Relaxed structures from a DFT study of interstitial O near the interface of orthorhombic Hf0.5Zr0.5O2(100) on amorphous SiO2

They can include metastable forms and reference structures, such as a clean host or a free molecule. Learned potentials proposed many of the starting structures, and made any amorphous part.

A periodic cell (Hf50O349Si74Zr50, charge -1, net moment 1 μB), relaxed in HSE06:
523
Lattice="11.3553 11.343 0 -11.2586 11.343 0 0 0 25.8547" pbc="T T T"
O -1.55 19.301 0.03
O 5.222 7.301 0.078
O -0.501 10.465 0.077
O 2.947 17.332 0.149
O -0.033 21.571 0.07
O 2.9 5.965 0.187
O -6.339 7.637 0.242
O 7.31 8.838 0.218
O 6.795 12.328 0.194
O -4.499 12.397 0.202
O -4.033 8.85 0.287
O 9.359 13.184 0.27
O -1.953 13.291 0.297
O 0.419 18.107 0.325
O 0.265 6.724 0.417
O -8.835 10.92 0.388
O 2.368 10.934 0.382
O -6.405 15.392 0.442
O 4.962 15.469 0.412
Zr -2.197 4.088 0.941
Hf 1.078 4.952 0.949
Zr 2.415 13.116 0.882
Zr -8.832 13.178 0.949
Zr -2.145 15.461 0.974
Hf 1.165 16.291 0.965
Zr -0.016 8.691 1.05
Hf -7.734 9.289 1.071
Hf 3.514 9.463 1.217
Zr 0.04 19.908 1.223
Zr 4.688 5.781 1.309
Zr 6.848 10.613 1.315
Zr -4.46 10.682 1.315
Zr 4.705 17.172 1.301
Hf -3.055 7.382 1.416
Hf 10.522 11.933 1.446
Hf -0.782 12.008 1.427
Hf -5.341 14.09 1.404
Hf 5.939 14.088 1.367
Hf -3.041 18.719 1.396
O -0.402 3.684 1.838
O 8.806 10.739 1.769
O -2.552 10.812 1.85
O -7.023 12.917 1.796
O 4.272 12.913 1.782
O -0.341 15.031 1.849
O -4.715 6.2 1.888
O 1.836 8.451 1.895
O -4.633 17.497 1.936
O 1.917 19.795 1.894
O 2.023 3.408 2.439
O -5.987 10.082 2.424
O 2.061 14.748 2.445
O 7.727 14.656 2.432
O 0.941 1.088 2.466
O -1.383 7.922 2.548
O 5.299 10.123 2.458
O 0.982 12.444 2.494
O -3.563 14.657 2.461
O -2.415 5.59 2.59
O 4.181 7.922 2.612
O -2.345 16.939 2.602
O 3.243 16.93 2.648
O -1.38 19.273 2.569
O 3.242 5.592 2.693
O -7.145 7.911 2.669
O -0.263 10.234 2.662
O -0.222 21.564 2.703
O -4.8 12.366 2.783
O 6.521 12.368 2.766
O 7.455 8.736 2.913
O 0.75 17.509 2.945
O 0.736 6.086 2.983
O -3.812 8.688 2.969
O -8.294 10.723 3.048
O 3.003 10.718 3.016
O -5.959 15.367 3.028
O 5.332 15.373 3.001
O -1.511 1.622 3.107
O -1.462 13.001 3.165
Zr 0.261 2.854 3.617
Zr -4.247 5.108 3.647
Zr 2.408 7.318 3.569
Zr -6.677 11.841 3.635
Zr 4.656 11.876 3.631
Zr 0.309 14.19 3.63
Zr 2.476 18.672 3.621
Zr -2.019 9.697 3.692
Zr 9.268 9.698 3.725
Zr -4.187 16.442 3.68
Hf 3.429 4.085 4.032
Hf -0.997 6.313 3.995
Hf -5.647 8.584 3.968
Hf 5.637 8.586 3.972
Hf -10.049 10.883 3.991
Hf 1.23 10.882 3.984
Hf -3.297 13.137 4.043
Hf 8.003 13.158 4.019
Hf 3.466 15.418 4.005
Hf -0.95 17.642 4.027
O -0.967 4.236 4.521
O -5.474 6.526 4.478
O 5.845 6.541 4.492
O 1.262 8.788 4.515
O 8.107 11.107 4.534
O -7.75 13.333 4.477
O 3.553 13.337 4.472
O -0.899 15.599 4.549
O 1.307 20.139 4.513
O -3.19 11.09 4.564
O 0.514 1.288 5.033
O -6.235 10.335 5.039
O 5.066 10.348 5.039
O 2.756 5.824 5.139
O -1.73 8.1 5.058
O 0.565 12.628 5.051
O -3.949 14.887 5.088
O 7.351 14.902 5.061
O 2.806 17.157 5.115
O -1.685 19.438 5.057
O 1.685 3.553 5.236
O -2.83 5.828 5.215
O 1.737 14.894 5.244
O -2.781 17.166 5.234
O -7.353 8.075 5.271
O 3.958 8.084 5.255
O -0.576 10.382 5.263
O 6.238 12.638 5.343
O -0.54 21.723 5.276
O -5.063 12.625 5.37
O 0.173 6.53 5.725
O -4.345 8.813 5.68
O 6.983 8.831 5.655
O -8.822 11.097 5.721
O 2.486 11.096 5.704
O -6.561 15.611 5.722
O 4.738 15.607 5.711
O 0.244 17.885 5.728
O -2.079 13.374 5.787
O 9.224 13.373 5.758
Zr -2.191 4.09 6.288
Zr 4.573 6.348 6.278
Zr 0.083 8.625 6.257
Zr -4.44 10.878 6.292
Zr 6.856 10.891 6.285
Zr -8.946 13.147 6.287
Zr 2.359 13.143 6.287
Zr -2.142 15.423 6.31
Zr 4.63 17.681 6.276
Zr 0.129 19.975 6.271
Hf -3.172 7.429 6.583
Hf -7.649 9.68 6.615
Hf 3.65 9.683 6.606
Hf -0.885 11.975 6.615
Hf 10.416 11.982 6.61
Hf -3.137 18.773 6.592
Hf 1.366 5.145 6.653
Hf -5.393 14.221 6.673
Hf 5.909 14.231 6.663
Hf 1.417 16.482 6.658
O -4.877 6.247 7.113
O 1.927 8.571 7.137
O -4.831 17.596 7.121
O 1.973 19.922 7.139
O -0.36 3.991 7.173
O -2.623 10.853 7.196
O 8.677 10.853 7.181
O -7.126 13.105 7.203
O 4.185 13.104 7.194
O -0.307 15.34 7.187
O 0.827 1.142 7.597
O -1.41 7.969 7.645
O 0.879 12.484 7.604
O -1.366 19.311 7.641
O 3.15 5.669 7.7
O -5.901 10.246 7.661
O 5.407 10.246 7.652
O -3.628 14.789 7.736
O 7.677 14.791 7.719
O 3.195 17.015 7.689
O -2.528 5.701 7.838
O -0.265 10.224 7.824
O -2.482 17.044 7.847
O -0.224 21.571 7.827
O 1.989 3.406 7.939
O -7.034 7.993 7.873
O 4.274 7.993 7.865
O 2.039 14.748 7.945
O -4.736 12.515 8.001
O 6.57 12.517 7.985
O 0.764 6.285 8.341
O -3.781 8.588 8.323
O 7.522 8.59 8.317
O 0.812 17.63 8.342
O -1.53 1.771 8.423
O -8.234 10.837 8.373
O 3.073 10.838 8.365
O -1.476 13.116 8.435
O -6.008 15.32 8.426
O 5.297 15.323 8.418
Zr 0.18 2.897 8.945
Zr -4.361 5.235 8.905
Zr 2.505 7.444 8.875
Zr -2.076 9.747 8.882
Zr 9.225 9.752 8.88
Zr -4.316 16.576 8.912
Zr 2.553 18.788 8.877
Zr -6.515 11.993 8.964
Zr 4.792 11.995 8.957
Zr 0.231 14.238 8.955
Hf -10.083 10.838 9.143
Hf 1.225 10.836 9.144
Hf -1.092 6.435 9.175
Hf -1.043 17.777 9.178
Hf 3.427 4.054 9.344
Hf -5.596 8.722 9.285
Hf 5.707 8.722 9.283
Hf 7.983 13.288 9.347
Hf 3.477 15.395 9.347
Hf -3.321 13.284 9.357
O -5.595 6.629 9.686
O 5.712 6.631 9.687
O 1.224 8.785 9.657
O 1.271 20.129 9.657
O -0.985 4.373 9.825
O -0.932 15.718 9.834
O -2.989 11.296 9.988
O 8.31 11.298 9.975
O -7.714 13.328 10
O 3.594 13.328 9.996
O 0.645 1.231 10.104
O 0.698 12.572 10.107
O -1.696 8.171 10.232
O -6.131 10.484 10.25
O 5.174 10.486 10.243
O -1.649 19.517 10.228
O 2.739 5.844 10.256
O 2.787 17.186 10.253
O -2.886 5.991 10.396
O -0.581 10.393 10.361
O -3.948 15.068 10.418
O 7.358 15.069 10.41
O -2.837 17.334 10.399
O -0.538 21.739 10.36
O 3.9 8.219 10.544
O 1.611 3.56 10.624
O -7.408 8.219 10.551
O -5.052 12.815 10.643
O 6.253 12.817 10.634
O 1.663 14.901 10.633
O -4.275 8.98 10.941
O 7.031 8.983 10.936
O 0.017 6.573 11.007
O -6.588 15.67 11.048
O 4.718 15.67 11.047
O 0.066 17.921 11.01
O -2.139 2.236 11.138
O -9.031 10.866 11.119
O 2.285 10.866 11.117
O -2.09 13.578 11.149
Zr 4.465 6.423 11.441
Zr 0.133 8.683 11.441
Zr 4.512 17.768 11.442
Zr 0.181 20.03 11.44
Zr -2.257 4.299 11.488
Zr -9.079 12.913 11.509
Zr 2.229 12.912 11.512
Zr -2.21 15.642 11.493
Zr -4.561 10.985 11.685
Zr 6.743 10.989 11.68
Hf -1.276 11.772 11.661
Hf 10.034 11.777 11.658
Hf 1.239 5.284 11.845
Hf -3.068 7.579 11.827
Hf 1.282 16.627 11.85
Hf -3.019 18.925 11.825
Hf -5.346 14.411 12.107
Hf 5.959 14.414 12.106
O -4.916 6.405 12.151
O 6.392 6.406 12.151
O 1.822 8.264 12.287
Hf -7.953 9.525 12.31
Hf 3.358 9.52 12.303
O 1.867 19.615 12.294
O -0.439 4.013 12.515
O -0.392 15.356 12.52
O 0.27 1.507 12.603
O -2.849 11.15 12.602
O 8.456 11.154 12.592
O 0.322 12.847 12.599
O 3.01 5.841 12.826
O 3.052 17.189 12.825
O -1.414 8.209 12.878
O -0.342 10.353 12.938
O -1.365 19.555 12.877
O -0.296 21.701 12.937
O -2.522 5.829 12.985
O -7.794 12.359 12.968
O 3.512 12.37 12.975
O -2.473 17.177 12.985
O -6.142 10.42 13.083
O 5.163 10.426 13.08
O -5.178 12.636 13.141
O 6.127 12.64 13.137
O -6.683 7.765 13.178
O 4.626 7.769 13.172
O -3.802 15.184 13.229
O 7.505 15.182 13.226
O 1.898 3.299 13.262
O 1.937 14.644 13.28
Si 0.286 2.893 13.408
Si 0.327 14.229 13.412
O -4.011 8.315 13.523
O 7.295 8.319 13.519
Si -5.192 7.268 13.563
Si 6.115 7.271 13.561
O -6.724 14.785 13.57
O 4.581 14.794 13.569
O 0.805 5.87 13.766
Si -6.472 11.875 13.78
Si 4.834 11.88 13.782
O 0.85 17.22 13.769
Si -0.972 9.304 14.014
Si -0.926 20.652 14.012
Si -3.488 5.183 14.139
Si -3.44 16.531 14.138
O -8.595 9.885 14.18
O 2.714 9.881 14.169
Si 2.279 6.146 14.314
Si 2.324 17.498 14.316
Si 3.167 3.532 14.376
Si 3.215 14.883 14.38
O -4.81 6.054 14.609
O -4.762 17.401 14.609
O 0.308 8.748 14.811
O 0.351 20.104 14.818
O -0.241 2.707 14.873
O -0.24 14.024 14.862
O -2.099 9.616 15.132
O 9.2 9.621 15.123
O 2.895 4.91 15.164
O 2.532 7.463 15.187
Si 1.878 8.951 15.169
O 2.947 16.265 15.165
O 2.571 18.814 15.195
Si 1.92 20.303 15.181
O -6.508 12.029 15.408
O 4.803 12.039 15.409
O -2.613 5.006 15.483
O -8.398 13.719 15.472
O 2.92 13.735 15.484
O -2.56 16.357 15.477
O 0.388 11.645 15.975
O -10.887 11.667 15.995
Si -0.223 1.802 16.208
Si -0.215 13.118 16.197
O -1.791 7.366 16.45
Si -7.163 13.188 16.364
Si 4.154 13.198 16.372
O -1.739 18.719 16.45
O -6.202 14.501 16.527
Si -2.086 8.955 16.626
O -1.763 12.928 16.614
O 9.578 12.96 16.601
O 5.126 14.502 16.55
Si -2.048 20.307 16.618
Si -1.901 5.782 16.725
O 1.79 9.569 16.683
Si -1.852 17.133 16.721
O 1.826 20.918 16.7
O -0.507 5.029 17.058
Si 0.551 10.503 17.139
O -0.46 16.376 17.059
Si 0.589 21.859 17.153
O 0.558 2.669 17.326
O 0.576 13.991 17.302
O -3.772 14.427 17.329
O -3.508 9.157 17.431
O 7.787 9.164 17.416
O -0.844 9.683 17.389
O 7.556 14.409 17.353
O -0.814 21.049 17.382
Si -5.233 14.937 17.744
Si 6.096 14.915 17.775
O -7.594 12.758 17.871
O 3.711 12.771 17.876
Si -2.57 13.526 17.874
Si 8.773 13.518 17.877
Si -0.217 3.841 18.136
O -2.682 5.58 18.107
Si -0.18 15.169 18.118
O -5.18 16.515 18.126
O -2.643 16.929 18.096
O 6.146 16.488 18.18
O -10.489 11.348 18.517
O 0.868 11.341 18.485
O -1.556 3.11 18.72
O -3.193 12.311 18.719
O 8.195 12.268 18.698
O -1.529 14.458 18.703
Si -4.218 8.922 18.899
Si 7.074 8.925 18.883
Si -3.966 5.812 19.02
O -5.721 14.115 19.043
Si -3.941 17.162 18.986
O 5.618 14.065 19.06
O -5.831 9.068 19.192
O 5.465 9.08 19.172
O -3.992 7.385 19.296
O 7.3 7.389 19.275
Si -7.023 13.211 19.34
Si 4.287 13.197 19.349
O 0.714 15.674 19.336
O 0.648 4.374 19.36
O 1.242 6.939 19.711
O 1.353 18.227 19.691
O -3.502 9.964 19.905
O 7.797 9.95 19.9
Si 0.334 11.008 19.974
Si -2.802 11.412 19.998
Si 8.505 11.39 20.011
O 0.635 20.693 20.026
Si 0.363 22.265 19.994
O 0.598 9.442 20.127
O -1.23 11.258 20.069
O -6.569 11.898 20.134
O 4.692 11.866 20.136
O 10.071 11.198 20.188
O -3.811 5.072 20.441
Si 1.178 5.471 20.392
O -8.202 8.708 20.433
O 3.096 8.705 20.397
O -7.978 14.023 20.381
O 3.364 14.03 20.402
O -3.813 16.4 20.393
Si 1.213 16.769 20.382
Si 1.553 8.263 20.597
Si -6.597 8.803 20.621
Si 4.695 8.8 20.598
Si 1.615 19.563 20.569
O 2.673 5.13 20.865
O 2.67 16.433 20.951
O 1.03 11.926 21.081
O -10.244 11.724 21.156
O 5.141 15.755 21.181
O 5.226 7.455 21.327
O -3.251 12.202 21.308
O 7.991 12.215 21.272
O -6.172 15.676 21.267
Si 3.557 3.92 21.426
O -6.072 7.469 21.373
Si 3.644 15.269 21.444
O 0.265 5.531 21.727
O 5.036 9.946 21.691
O -6.231 9.962 21.695
Si -6.568 11.529 21.715
Si 4.673 11.506 21.72
Si -4.658 15.963 21.695
Si 6.64 15.968 21.701
O 0.227 16.875 21.665
O 1.085 7.965 22.116
O 1.101 19.292 22.085
O -3.994 14.608 22.246
O 7.241 14.588 22.261
O 3.248 11.743 22.379
O -7.987 11.773 22.387
Si -4.006 13.016 22.442
Si 7.241 12.992 22.436
Si 1.683 12.089 22.545
O -5.508 12.432 22.53
O 5.742 12.407 22.532
Si -9.563 11.961 22.585
O -4.787 5.771 22.845
O -4.701 17.142 22.805
Si 0.509 17.969 22.835
Si 0.495 6.659 22.884
Si -5.811 7.03 22.913
Si 5.5 7.033 22.871
O 3.287 3.675 23.007
O 3.508 15.039 23.047
O 1.485 13.594 23.104
O 1.358 2.089 23.162
O 4.121 6.608 23.586
O 1.046 11.082 23.608
O -0.884 6.74 23.71
O 6.152 8.277 23.702
O -10.053 10.883 23.699
O 4.164 18.034 23.659
O -0.839 18.098 23.704
O -5.103 8.218 23.776
O 8.084 12.712 23.791
O -3.188 12.765 23.815
O 1.691 17.573 23.843
O 1.651 6.299 23.933
Si 2.465 2.833 24.126
Si 2.602 14.221 24.127
Si 2.953 6.897 24.697
Si 2.899 18.285 24.672
O 3.391 13.093 24.948
O -7.972 13.075 24.956
O 1.053 9.108 25.115
O 3.032 8.433 25.23
Si 1 10.867 25.218
O 2.738 19.809 25.177
Si -1.12 6.409 25.295
Si 5.902 8.572 25.262
Si -5.405 8.674 25.28
Si -10.146 11.07 25.286
Si 7.963 13.187 25.305
Si -3.338 13.266 25.315
Si -1.044 17.767 25.295
O 1.842 3.563 25.482
O -0.639 4.751 25.512
O 1.929 14.918 25.486
O -0.565 16.13 25.557
O -6.091 10.09 25.655
O 7.473 14.686 25.666
O -3.847 14.755 25.686
O 0.6 1.192 25.798
O -2.668 5.862 25.845
O -1.653 7.959 25.842
O 5.193 9.946 25.774
O 0.658 12.491 25.788
O -2.604 17.226 25.834
